Compound; Functional; Remark; Adatom adsorption energy E_ads (gas-phase atom as zero, negative if bound) [eV]
a single Zn adatom on Au(111); r2SCAN+rVV10; this method missed its lab check on metal adatoms; -1.414
a single Cu adatom on Mo(211); RPBE; the same calculation in r2SCAN+rVV10 missed its lab check on metal adatoms; -3.255
Cl_1 on clean TaC(100); r2SCAN+rVV10; not checked against measurements; -4.040
single Co adatom on Al(111) with Ru in a quarter of its top layer; PBEsol; "the same calculation in r2SCAN+rVV10 missed its lab check on metal adatoms; a lower site may have been missed; the adatom is metastable, as it's lower once it enters or rearranges the surface; functionals disagree on its spin; the added element's arrangement is assumed"; -3.909
one Al atom adsorbed on the Rh(111) slab with an applied equibiaxial tensile strain of 1.5%; PBEsol; the same calculation in r2SCAN+rVV10 missed its lab check on metal adatoms; -4.855
single Ti atom adsorbed on Ni(111) at a biaxial strain of −1.5%; r2SCAN+rVV10; this method missed its lab check on metal adatoms; -4.894
one adsorbed Si atom on an Pt(111) substrate; RPBE; not checked against measurements; -5.689
single rhenium adatom supported on monolayer ZrS2 in the 1T phase; r2SCAN+rVV10; this method missed its lab check on metal adatoms; -4.368
one adsorbed P atom on an Ru(10-10) substrate; r2SCAN+rVV10; "not checked against measurements; the slab's magnetism may be an artefact"; -6.221
one Sb adatom on 4H-polytype SiC(0001) with every top Si capped by one H; HSE06+D3(BJ)//r2SCAN+rVV10; "not checked against measurements; it has partly or wholly broken a bond of the surface"; -1.375
a single Sb adatom on Ta(110); RPBE; not checked against measurements; -4.058
a single Ge adatom on Si(111), with one Cl on each top Si atom; rev-vdW-DF2; "not checked against measurements; the adatom is metastable, as it's lower once it enters or rearranges the surface"; -1.253
Pb_1 on clean AlN(10-10); PBEsol; the same calculation in r2SCAN+rVV10 missed its lab check on metal adatoms; -2.749
single Co adatom on Cu(111) with Mn in a quarter of its top layer; PBEsol; "the same calculation in r2SCAN+rVV10 missed its lab check on metal adatoms; the added element's arrangement is assumed"; -3.758
a single Ge adatom on θ-TaN(0001), with a full layer of NH in the places of the next N; r2SCAN+rVV10; "not checked against measurements; the program warned about an electronic state; the slab's magnetism may be an artefact; an idealized termination"; -3.468